First-principles data

Within DFT (r2SCAN), Pd₃Ag₃Au₂ (space group #47) (remark: metallic, and in good metals electrons carry most of the heat) is found to have a bulk over shear modulus of 3.73, a longitudinal sound speed of 3.85 km/s, a transverse sound speed of 1.71 km/s, a mean sound speed of 1.93 km/s, a Debye temperature of 226 K and a minimum lattice thermal conductivity of 0.63 W/(m K).
Ga3Se4 (space group P-43m) was studied in r²SCAN+rVV10, where its volume equals 25.3 Å³ per atom.
RbKZn2Sb2 (space group P-3m1) was studied in hybrid DFT (HSE06), where its calculated least direct gap equals 1.34 eV, its calculated band gap with spin-orbit coupling equals 1.12 eV and its calculated least direct gap with spin-orbit coupling equals 1.12 eV.
Within DFT (r2SCAN), LaRu2GeC (space group Cmcm) is found to have a states at the Fermi level per eV per atom of its element (La 5d) of 0.45, a states at the Fermi level per eV per atom of its element (La 4f) of 0.054, a states at the Fermi level per eV per atom of its element (Ru 4d) of 0.76, a states at the Fermi level per eV per atom of its element (Ge 4s) of 0.029, a states at the Fermi level per eV per atom of its element (Ge 4p) of 0.23 and a states at the Fermi level per eV per atom of its element (C 2p) of 0.14.
Tl₂LaCeSe₄ (space group #10) was studied in r²SCAN+rVV10, where its electron density of states mass equals 6.4 m_e, its effective density of conduction states at 300 K equals 4e+20 per cm³, its distance to the next conduction band of its spin equals 0.00 eV, its distance to the conduction bottom of the other spin equals 0.40 eV, its hole density of states mass equals 16 m_e and its effective density of valence states at 300 K equals 1.6e+21 per cm³.
Zr₂Fe₂Ge₂C (space group #12) was studied in DFT (r2SCAN), where its electrons per atom (filled shells, Ge 4p) equals 3.1, its band centre from the Fermi level (filled shells, Ge 4p) equals -3.94 eV, its electrons per atom (filled shells, C 2p) equals 3.4 and its band centre from the Fermi level (filled shells, C 2p) equals -4.30 eV.
Within DFT (r2SCAN), SrPt₅Ge₂ (space group #71) is found to have a shear modulus of 62.8 GPa, a Young's modulus of 167 GPa, a Poisson ratio of 0.33, a density of 14.1 g/cm³, a hydrostatic bulk modulus of 156 GPa and a universal anisotropy index of 0.47.
Au₂InAlTe₄ (space group #82) was studied in r²SCAN+rVV10, where its gap slope with pressure equals 73.9 meV/GPa, its calculated gap slope with log volume equals -4.08 eV, its calculated least direct gap slope with log volume equals -4.08 eV and its hydrostatic bulk modulus equals 55.2 GPa.
Within DFT (r2SCAN), VAu (space group C2/m) (remark: metallic, and in good metals electrons carry most of the heat) is found to have a bulk over shear modulus of 3.27, a longitudinal sound speed of 3.82 km/s, a transverse sound speed of 1.78 km/s, a mean sound speed of 2.00 km/s, a Debye temperature of 237 K and a minimum lattice thermal conductivity of 0.65 W/(m K).
Ba₅In₂P₆ (space group #55) was studied in r²SCAN+rVV10, where its distance to the next valence band equals 0.00 eV.
Within r²SCAN+rVV10, SrUP₂S₈ (space group #135) is found to have a magnetisation of 0.080 T.
UHICl (space group #160) was studied in hybrid DFT (HSE06), where its calculated band gap equals 2.30 eV.
barium zincate (space group #152) was studied in DFT (r2SCAN), where its electron mass (in the ab plane) equals 0.42 m_e and its electron mass (along c) equals 0.38 m_e.
SrLaSeS (space group R3m) was studied in r²SCAN+rVV10, where its states at the Fermi level per eV per atom of its element (Sr 4d) equals 0.32, its states at the Fermi level per eV per atom of its element (La 5d) equals 1.02, its states at the Fermi level per eV per atom of its element (La 4f) equals 0.16, its states at the Fermi level per eV per atom of its element (Se 4p) equals 0.066 and its states at the Fermi level per eV per atom of its element (S 3p) equals 0.059.
Ag₆HfF₁₂ (space group #148) was studied in hybrid DFT (HSE06), where its sizes of the largest moments within atomic spheres (Ag) equals 0.22 μB.
Within r²SCAN+rVV10, elpasolite cesium silver bismuth bromide is found to have a nearest neighbours (Ag–Br) of 2.78 Å, a nearest neighbours (Bi–Br) of 2.84 Å and a nearest neighbours (Cs–Br) of 3.97 Å.